Task: estimate the DFT (PBEsol) result for Ca2Ti2SnO8 (110) in C2/m (10.5 Å thick).
Answer: ionization energy 6.17 eV

Task: estimate the r2SCAN meta-GGA result for RhPt2Al4 in R-3m.
Answer: density of states within about 0.2 eV of the Fermi level 0.131 states/eV per atom

Q: What does HSE06 hybrid DFT give for a neutral native In interstitial in InCdTiCl6 in P312 (27-atom simulation cell)?
A: The calculated gap between filled and empty levels is 0.271 eV, the net spin moment of the cell is 4 μB and the largest spin moment on one atom is 1.524 μB.

Q: What does HSE06 hybrid DFT give for ordered Sr0.5Ca0.5O (110) in P4/mmm (7.4 Å thick)?
A: The surface energy is 0.56 J/m2.

Task: estimate the PBEsol+DMFT result for a (11-20) slab of KCrS2 (potassium chromium disulfide) in P-3m1 (3.6 Å thick).
Answer: largest lasting moment of a d shell in the paramagnet 2.893 μB and largest instantaneous moment of a d shell 3.198 μB

Q: What does DFT (PBEsol) give for Zr2N in P-3m1?
A: The density of states within about 0.2 eV of the Fermi level is 1.011 states/eV per atom and the mean Fermi velocity is 2.576 10⁵ m/s.

Q: What does mBEEF give for Pb replacing Ge in Ag2GeSeTe2 in Cm (1 of 6 replaced)?
A: The calculated gap between filled and empty levels is 0.000 eV.

Task: estimate the TASK result for Ti replacing Y (next to 3 Ca, 12 Mg and 1 Y) in CaMg8Y3 in P3m1 (1 of 9 replaced).
Answer: density of states within about 0.4 eV of the Fermi level 0.671 states/eV per atom, spin polarisation near the Fermi level 6.30 % and largest spin moment on one atom 1.845 μB

Task: estimate the DFT (PBEsol) result for Nb replacing W in triclinic copper tungstate in P-1 (1 of 4 replaced) (remark: not the ground state; doubtful: two programs disagree under PBEsol).
Answer: substitution energy -0.47 eV

Q: What does BEEF-vdW give for Pd replacing Ta in WC-type tantalum nitride (25% Pd-doped)?
A: The density of states within about 0.4 eV of the Fermi level is 0.328 states/eV per atom.

Q: What does DFT (PBEsol) give for Mo replacing vanadium in VNi2Si3 in P-4m2 (1 of 4 replaced)?
A: The substitution energy is 0.91 eV.

Q: What does r2SCAN meta-GGA give for Mn replacing Si in ordered Ge0.75Si0.25 in R-3 (1 of 16 replaced)?
A: The density of states within about 0.4 eV of the Fermi level is 0.122 states/eV per atom, the spin polarisation near the Fermi level is 8.84 %, the net spin moment of the cell is 3.731 μB and the largest spin moment on one atom is 3.687 μB.

Task: estimate the HSE06 hybrid DFT result for β-LiSn (remark: doubtful: it includes the strain energy of another functional's geometry).
Answer: formation energy -0.32 eV/atom
When LiSn (ζ) is measured, the formation enthalpy is -70.2 kJ/mol, or -0.364 eV/atom.

Q: What does PET-OMAD-S (machine-learned potential) give for ZrNb2Pt in Ama2?
A: The volume is 17.7 Å³/atom.

Q: What does HSE06 hybrid DFT give for FeRh2Co in I-4m2?
A: The net magnetic moment is 1.74 μB/atom.

Task: estimate the r2SCAN meta-GGA result for Zr6PdIn in Pm-3.
Answer: lattice constant a 5.553 Å